DFT results

compound; symmetry; method; remark; result
SbAsS3; Pnma; r2SCAN+rVV10; elastically unstable; "elastic constant (C11) 37.7 GPa; elastic constant (C12) 23.6 GPa; elastic constant (C13) 16.4 GPa; elastic constant (C22) 101 GPa; elastic constant (C23) 14.3 GPa; elastic constant (C33) 26.0 GPa"
Mg3AlSb3; Pnma; r2SCAN shifted to the HSE06 gap + spin-orbit coupling; -; "refractive index at 589 nm (along a) 5.07; refractive index at 589 nm (along b) 4.77; refractive index at 589 nm (along c) 5.09"
ZrSb(PO4)3; R3c; r2SCAN meta-GGA; -; "electrons per atom (filled shells, Zr 4d) 1.7; band centre from the valence band top (filled shells, Zr 4d) -3.87 eV; electrons per atom (filled shells, Sb 5s) 0.6; band centre from the valence band top (filled shells, Sb 5s) -10.37 eV; electrons per atom (filled shells, Sb 5p) 1.1; band centre from the valence band top (filled shells, Sb 5p) -6.92 eV"
Rb6Au3ICl2; C2/m; r2SCAN+rVV10; -; volume 40 Å³ per atom
Ti2TaIr3; Pmma; r2SCAN meta-GGA; -; resistivity times mean free path along worst axis 14.8 ×10⁻¹⁶ Ω m²
ZnAl2Se4; I-42m; r2SCAN meta-GGA; -; "mean Bader charge (Zn) 0.82 e; mean Bader charge (Al) 2.22 e; mean Bader charge (Se) -1.32 e"
CsGeNbS5; P-1; r2SCAN+rVV10; -; "electron density of states mass 1.6 m_e; effective density of conduction states at 300 K 4.9e+19 per cm³; distance to the next conduction band 0.70 eV; hole mass 3.0 m_e; hole density of states mass 6.5 m_e; effective density of valence states at 300 K 4.2e+20 per cm³"
gamma-In2Se3; P61; r2SCAN+rVV10; -; "elastic constant (C11) 48.8 GPa; elastic constant (C12) 23.0 GPa; elastic constant (C13) 16.8 GPa; elastic constant (C33) 41.6 GPa; elastic constant (C44) 14.4 GPa"
Cs2SrNb2O7; C2/m; r2SCAN meta-GGA; -; "quadrupole coupling size (Sr) 4.97 MHz; highest NQR line (Sr) 0.821 MHz; field gradient Vzz (Nb) -11.7 ×10²¹ V/m²; field gradient's asymmetry (Nb) 0.05; quadrupole coupling size (Nb) 90.5 MHz; highest NQR line (Nb) 15.1 MHz"
PrTm3S6; P2_1/m; r2SCAN meta-GGA; -; "elastic constant (C11) 133 GPa; elastic constant (C12) 40.0 GPa; elastic constant (C13) 58.1 GPa; elastic constant (C22) 142 GPa; elastic constant (C23) 54.9 GPa; elastic constant (C33) 145 GPa"
Mg2ZnSe2S; Cmc2_1; r2SCAN meta-GGA; -; "quadrupole coupling size (S) 6.18 MHz; highest NQR line (S) 3.47 MHz"
BaSrMn2O5; P4/mmm; r2SCAN+U; -; "shear modulus 85.2 GPa; Young's modulus 210 GPa; Poisson ratio 0.23; density 5.82 g/cm³; hydrostatic bulk modulus 127 GPa; universal anisotropy index 0.41"
Y6Au2Se; P21/c; r2SCAN meta-GGA; -; states at Fermi level with spin-orbit coupling 0.73 per eV per atom
C4H7N9; P21/c; HSE06 hybrid DFT; -; computed band gap 4.7 eV
C7H7CuINO; P2_12_12_1; r2SCAN+rVV10 shifted to the HSE06 gap; -; "refractive index at long wavelengths 1.95; electronic permittivity 3.81; refractive index at 589 nm 2.11; birefringence at long wavelengths 0.206; birefringence at 589 nm 0.439; onset of direct absorption at 1 per μm 1.51 eV"
NiPdCuAl; I-4m2; r2SCAN meta-GGA; -; "unscreened plasma energy of free electrons 6.52 eV; least unscreened plasma energy over polarisations 5.47 eV; lowest plasmon 16.68 eV; plasmonic quality −ε1/ε2 at 633 nm 0.49; sunlight absorbed by an opaque piece 35 %; daylight through a 10 nm film 30 %"
ordered Sc2PSe0.5S0.5; I-4m2; r2SCAN meta-GGA; -; "field gradient Vzz (Se) 3.05 ×10²¹ V/m²; field gradient's asymmetry (Se) 0.00; field gradient Vzz (S) 0.86 ×10²¹ V/m²; field gradient's asymmetry (S) 0.00; quadrupole coupling size (S) 1.45 MHz; highest NQR line (S) 0.725 MHz"
Li2CaSnF8; I-4; r2SCAN meta-GGA; -; distance to the next valence band 0.00 eV
C9H7AgBF4N7; P2_1/m; r2SCAN+rVV10; -; "elastic constant (C44) 0.5 GPa; elastic constant (C55) 6.8 GPa; elastic constant (C66) 9.9 GPa; elastic constant (C15) -5.8 GPa; elastic constant (C25) -7.8 GPa; elastic constant (C35) -0.5 GPa"
Mg2CoGa8; P4/mmm; r2SCAN meta-GGA; -; resistivity times mean free path along worst axis 14.2 ×10⁻¹⁶ Ω m²
Zn2ScSbO6; R3; HSE06 hybrid DFT; -; computed band gap 4.5 eV
Ba12Pt5P; C2/m; r2SCAN+rVV10; -; formation energy -0.7 eV per atom
Li2MnInS4; P2/m; r2SCAN meta-GGA; -; "field gradient Vzz (Mn) 0.59 ×10²¹ V/m²; field gradient's asymmetry (Mn) 0.03; quadrupole coupling size (Mn) 4.70 MHz; highest NQR line (Mn) 1.41 MHz; field gradient Vzz (In) -1.25 ×10²¹ V/m²; field gradient's asymmetry (In) 0.11"
LiCeSn2Br8; P2/m; r2SCAN+U; -; "sizes of spin moments (with spin-orbit coupling, Ce) 1.00 μB; net spin moment (with spin-orbit coupling) 0.99 μB per formula unit"